DFT results

Calculations on HfTa2Nb2C5 (Imm2) with DFT (LDA) yield a D(E) averaged from about 0.2 eV below to about 0.2 eV above EF of 0.299 states/eV per atom. Calculations on W3Ti2 (Fmmm, orthorhombic) with DFT-PBE yield a D(E) averaged from about 0.2 eV below to about 0.2 eV above EF of 1.187 states/eV per atom. With DFT (LDA), we obtain for InBN2 (P-6m2, hexagonal) a D(E) averaged from about 0.2 eV below to about 0.2 eV above EF of 0.107 states/eV per atom. With DFT-PBE, we obtain for Si4GeC3 (P-43m, cubic) ((001) biaxial strain, ε = -2%) a D(E) averaged from about 0.2 eV below to about 0.2 eV above EF of 0.117 states/eV per atom, a strain energy Es of 9.515 meV/atom and a mean in-plane normal stress in the tension-positive convention of -6.148 GPa. Calculations on LaSc (P4/mmm, tetragonal) with DFT (LDA) yield a D(E) averaged from about 0.2 eV below to about 0.2 eV above EF of 1.028 states/eV per atom and an average band velocity magnitude at EF of 4.098 10⁵ m/s. Calculations on MgCu4Sn (F-43m) with DFT-PBE (remark: doubtful) yield a D(E) averaged from about 0.2 eV below to about 0.2 eV above EF of 0.150 states/eV per atom. Calculations on rock-salt GaAs with DFT-PBEsol yield a D(E) averaged from about 0.2 eV below to about 0.2 eV above EF of 0.546 states/eV per atom and an average band velocity magnitude at EF of 9.614 10⁵ m/s. Calculations on TaW2Re (F-43m, cubic) with PBE+SOC (remark: doubtful) yield a D(E) averaged from about 0.2 eV below to about 0.2 eV above EF of 0.413 states/eV per atom. Calculations on AgIn (P3m1, trigonal) ((0001) biaxial strain, ε = +1.6%) with DFT-PBEsol (remark: doubtful: the k-mesh, or the interpolation on it, may be too coarse) yield a D(E) averaged from about 0.2 eV below to about 0.2 eV above EF of 0.338 states/eV per atom. Calculations on PbCuPF (P4/mmm, tetragonal) (same cell size and shape as SnCuPF) with DFT-PBE yield a D(E) averaged from about 0.2 eV below to about 0.2 eV above EF of 0.174 states/eV per atom and an average band velocity magnitude at EF of 11.21 10⁵ m/s. Calculations on CoPtNi2 (P4mm, tetragonal) with DFT-PBE yield a D(E) averaged from about 0.2 eV below to about 0.2 eV above EF of 1.326 states/eV per atom, an average band velocity magnitude at EF of 2.749 10⁵ m/s, a degree of spin polarisation around EF of -69.64 %, a maximum spin magnetic moment on a single atom of 1.820 μ_B, a polarization-averaged intraband plasma energy of 6.084 eV and an in-plane Drude plasma frequency of 6.493 eV. Calculations on Sr2HfMnO6 (P4/mmm, tetragonal) with PBE+U (remark: not the ground state; doubtful) yield a D(E) averaged from about 0.2 eV below to about 0.2 eV above EF of 0.262 states/eV per atom and a degree of spin polarisation around EF of 13.80 %. With PBE+D3(BJ), we obtain for Sn2SSe3 (P3m1, trigonal) a D(E) averaged from about 0.2 eV below to about 0.2 eV above EF of 0.399 states/eV per atom. With DFT (LDA), we obtain for Ni3In4 (I4/mmm) a D(E) averaged from about 0.2 eV below to about 0.2 eV above EF of 0.473 states/eV per atom. With DFT (LDA), we obtain for CoNiGe2 (Pmn2_1, orthorhombic) ((001) biaxial strain, ε = +1%) a D(E) averaged from about 0.2 eV below to about 0.2 eV above EF of 0.373 states/eV per atom, a strain energy Es of 2.250 meV/atom and a mean in-plane normal stress in the tension-positive convention of 2.750 GPa. Calculations on Ag2CuIn3Sn2 (Pm) with DFT-PBEsol yield a D(E) averaged from about 0.2 eV below to about 0.2 eV above EF of 0.406 states/eV per atom. With DFT-PBEsol, we obtain for NbBSi2 (R3m, rhombohedral) ((0001) biaxial strain, ε = +1.5%) a D(E) averaged from about 0.2 eV below to about 0.2 eV above EF of 0.454 states/eV per atom, an average band velocity magnitude at EF of 4.994 10⁵ m/s, a strain energy Es of 5.013 meV/atom and a mean in-plane normal stress in the tension-positive convention of 3.971 GPa. Calculations on Sc2PCl3 (P4/mmm, tetragonal) (same cell size and shape as Sc2PBr3) with revPBE yield a D(E) averaged from about 0.2 eV below to about 0.2 eV above EF of 0.370 states/eV per atom. Calculations on In2AlNAs2 (P3m1, trigonal) with revPBE yield a D(E) averaged from about 0.2 eV below to about 0.2 eV above EF of 0.117 states/eV per atom. With DFT (LDA), we obtain for GaBSb2 (R3m, rhombohedral) a D(E) averaged from about 0.2 eV below to about 0.2 eV above EF of 0.049 states/eV per atom. Calculations on Ca3VCAs2 (P-6m2) with PW91 yield a D(E) averaged from about 0.2 eV below to about 0.2 eV above EF of 0.587 states/eV per atom, a degree of spin polarisation around EF of 22.05 % and a maximum spin magnetic moment on a single atom of 1.908 μ_B. Calculations on RuNb4 (I4/mmm, tetragonal) (at a pressure of 3 GPa) with LAK yield a D(E) averaged from about 0.2 eV below to about 0.2 eV above EF of 1.011 states/eV per atom. With DFT-PBE, we obtain for MnFe (P4/mmm) (+0.8% uniaxial strain along [001]) (remark: doubtful) a D(E) averaged from about 0.2 eV below to about 0.2 eV above EF of 1.558 states/eV per atom, an average band velocity magnitude at EF of 3.127 10⁵ m/s, a strain energy Es of 0.532 meV/atom and an axial stress under uniaxial loading (tensile positive) of 2.238 GPa. Calculations on TiVSi4 (Amm2, orthorhombic) (same cell size and shape as TiNbSi4) with TPSS yield a D(E) averaged from about 0.2 eV below to about 0.2 eV above EF of 0.559 states/eV per atom. Calculations on La2Au2GeSn (P3m1) with DFT-PBEsol (remark: doubtful) yield a D(E) averaged from about 0.2 eV below to about 0.2 eV above EF of 0.157 states/eV per atom. With optB88-vdW, we obtain for TaWN2 (P4/mmm, tetragonal) a D(E) averaged from about 0.2 eV below to about 0.2 eV above EF of 0.559 states/eV per atom. Calculations on C54 TiSi2 with DFT-r2SCAN yield a D(E) averaged from about 0.2 eV below to about 0.2 eV above EF of 0.342 states/eV per atom. Calculations on Ti2InC (P63/mmc) (+2.25% uniaxial strain along [11-20], other dimensions held) with DFT-PBEsol yield a D(E) averaged from about 0.2 eV below to about 0.2 eV above EF of 0.315 states/eV per atom, a strain energy Es of 6.541 meV/atom and an axial stress under uniaxial loading (tensile positive) of 6.362 GPa. With RPBE, we obtain for La2Co3Cu3 (Pmmm) (-1.2% biaxial strain in the (001) plane) (remark: doubtful) a D(E) averaged from about 0.2 eV below to about 0.2 eV above EF of 0.589 states/eV per atom. With DFT-PBE, we obtain for InPN2 (P3m1, trigonal) (same cell size and shape as InBN2) a D(E) averaged from about 0.2 eV below to about 0.2 eV above EF of 0.459 states/eV per atom and an average band velocity magnitude at EF of 3.135 10⁵ m/s. With rSCAN, we obtain for CuO (F-43m) a D(E) averaged from about 0.2 eV below to about 0.2 eV above EF of 1.134 states/eV per atom and an average band velocity magnitude at EF of 2.866 10⁵ m/s. With revPBE, we obtain for Cu (Fm-3m) a D(E) averaged from about 0.2 eV below to about 0.2 eV above EF of 0.311 states/eV per atom and an average band velocity magnitude at EF of 10.80 10⁵ m/s.